compound & symmetry & case & theory & remark & result \\
\hline
tetragonal BaTiO3 & No. 99 & bismuth substituting for titanium, each chemical potential set to the energy per atom of the pure element & HSE06 & the perfect host is probably unstable at 0 K; a hybrid suits this metal reservoir poorly; not checked against measurements & midgap formation energy 7.91 eV; energetically most favorable charge state, Fermi level halfway between VBM and CBM 1 e; charge-state +1 formation energy (E_F at the VB maximum) 6.24 eV; charge-state -1 formation energy (E_F at the VB maximum) 9.89 eV \\
GaAl3P4 & P-43m & Bi on Al's site, an ordered alloy, with the pure elements as reservoirs & rev-vdW-DF2 with HSE06 band edges & not checked against measurements & midgap formation energy 3.19 eV; energetically most favorable charge state, Fermi level halfway between VBM and CBM 1 e \\
galena (PbS) & - & boron at an interstitial site, each chemical potential set to the energy per atom of the pure element & r2SCAN+rVV10 with HSE06 band edges & a lower state may be missing; not checked against measurements & midgap formation energy 1.93 eV; energetically most favorable charge state, Fermi level halfway between VBM and CBM 3 e \\
A-La2O3 & - & silicon at an interstitial site, each chemical potential set to the energy per atom of the pure element & rev-vdW-DF2 with HSE06 band edges & a lower state may be missing; an unsure finite-size correction; not checked against measurements & midgap formation energy 0.65 eV \\
Si2CN4 & Aea2 & Rh on C's site, with the pure elements as reservoirs & rev-vdW-DF2 with HSE06 band edges & not converged with the cell's size; not checked against measurements & midgap formation energy 5.36 eV; energetically most favorable charge state, Fermi level halfway between VBM and CBM -1 e \\
cubic BN & - & niobium substituting for boron, each chemical potential set to the energy per atom of the pure element & HSE06 & a hybrid suits this metal reservoir poorly; not checked against measurements & midgap formation energy 9.96 eV; energetically most favorable charge state, Fermi level halfway between VBM and CBM 1 e; charge-state +2 formation energy (E_F at the VB maximum) 5.26 eV; charge-state +1 formation energy (E_F at the VB maximum) 7.07 eV; charge-state 0 formation energy (E_F at the VB maximum) 10.44 eV \\
MgZn3Se4 (magnesium zinc selenide) & No. 215 & vanadium substituting for magnesium, ordered alloy, elemental reference states for all atomic chemical potentials & HSE06 & a hybrid suits this metal reservoir poorly; not checked against measurements & midgap formation energy 0.81 eV; energetically most favorable charge state, Fermi level halfway between VBM and CBM 1 e; charge-state +1 formation energy (E_F at the VB maximum) -0.51 eV; charge-state 0 formation energy (E_F at the VB maximum) 0.97 eV \\
Al8SbAs7 & No. 216 & magnesium substituting for aluminum, ordered alloy, 16e Wyckoff site, As3Sb1 coordination, average bond length 2.49 Å, chemical potentials of the pure elements & r2SCAN with HSE06 band edges & not checked against measurements & midgap formation energy 0.53 eV; energetically most favorable charge state, Fermi level halfway between VBM and CBM -1 e \\
normal spinel MgAl2O4 & - & palladium substituting for aluminum, each chemical potential set to the energy per atom of the pure element & HSE06 & a hybrid suits this metal reservoir poorly; not checked against measurements & midgap formation energy 7.64 eV; energetically most favorable charge state, Fermi level halfway between VBM and CBM 0.00 e; charge-state +1 formation energy (E_F at the VB maximum) 4.65 eV; charge-state 0 formation energy (E_F at the VB maximum) 7.64 eV; charge-state -1 formation energy (E_F at the VB maximum) 11.39 eV; charge-state -2 formation energy (E_F at the VB maximum) 16.96 eV \\
cubic SrTiO3 & No. 221 & iridium substituting for strontium, each chemical potential set to the energy per atom of the pure element & r2SCAN with HSE06 band edges & not checked against measurements & midgap formation energy 8.04 eV; energetically most favorable charge state, Fermi level halfway between VBM and CBM 1 e \\
InAl7N8 (indium aluminum nitride) & No. 8 & manganese at an interstitial site, ordered alloy, elemental reference states for all atomic chemical potentials & r2SCAN with HSE06 band edges & a lower state may be missing; not checked against measurements & midgap formation energy 3.90 eV; energetically most favorable charge state, Fermi level halfway between VBM and CBM 2 e \\
rhombohedral Bi2Te3 & - & silver at an interstitial site, each chemical potential set to the energy per atom of the pure element & r2SCAN+rVV10 with HSE06 band edges & a lower state may be missing; not checked against measurements & midgap formation energy 0.31 eV; energetically most favorable charge state, Fermi level halfway between VBM and CBM 1 e \\